Calculated properties

| compound | system | functional | remark | result |
|---|---|---|---|---|
| WO₃(001) (monoclinic, clean surface) | ordered monolayer of the thiol C12H23F3S (R-SH → RS* + H*, R = 12,12,12-trifluorododecyl, H* on a surface anion), packing density 1.84 molecules/nm², 1 per supercell | BEEF-vdW on rev-vdW-DF2 geometries | this kind of calculation missed its lab check; such changes were mostly too negative; protons moved, so the layer isn't quite the equation's product | change in work function on coating (the step in the vacuum level, with no band bending) -1.05 eV |
| HfO₂(1̄11) (monoclinic, clean surface) | ordered monolayer of the carboxylic acid C12H24O2 (R-COOH → RCOO* + H*, R = undecyl, H* on a surface anion), packing density 2.29 molecules/nm², 1 per supercell | optB88-vdW on rev-vdW-DF2 geometries | this kind of calculation missed its lab check; such changes were mostly too negative | change in work function on coating (the step in the vacuum level, with no band bending) -1.45 eV |
| bare TiN(100) | ordered monolayer of the thiol C10H5F17S (R-SH → RS* + ½ H2, R = 1H,1H,2H,2H-perfluorodecyl), 2.8 molecules per nm², 1 per cell | BEEF-vdW on rev-vdW-DF2 geometries | this kind of calculation missed its lab check; such changes were mostly too negative | change in work function on coating 1.64 eV |
| OH/NH-terminated β-Si₃N₄(0001) (6.0 and 6.0 nm⁻², respectively) | ordered monolayer of the aminosilane C22H49NSi (O-H* + R-SiMe2(NMe2) → O-SiMe2R* + HNMe2, R = octadecyl), packing density 2 molecules/nm², 1 per supercell | BEEF-vdW on rev-vdW-DF2 geometries | this kind of calculation missed its lab check; such changes were mostly too negative | change in work function on coating (the step in the vacuum level, with no band bending) -1.05 eV |